Simulation summary

Compound	Symmetry	Case	Method	Remark	Highest phonon wavenumber at q = 0 (without LO–TO splitting) [cm^-1]
InFe2Nb	Fm-3m	biaxial ε_∥ = +1%, (110) plane	DFT (PBEsol)	without LO-TO splitting	255